DFT results

Compound & Case & Functional & Remark & Core-level Ru 3d5/2 binding energy (from the Fermi level, calibrated to one measured line) [eV] & Core-level Ru 3d5/2 binding-energy shift (relative to the substrate's own line) [eV] \\
\hline
Ru(0001), with a quarter layer of O in hcp hollows (2×2) & surface Ru atom (bonded to 9 Ru, and to Si of the adsorbate; 1.2 Å below the adsorbate-free surface's top heavy atom) beside reacted SiI4 (split into ISi (on O and Ru) and 3 × I (on Ru)), coverage 0.99 per nm² & RPBE ΔSCF on r²SCAN+rVV10 geometries & its lab check passed, but had no case like this; other products may be lower & 279.77 & -0.22 \\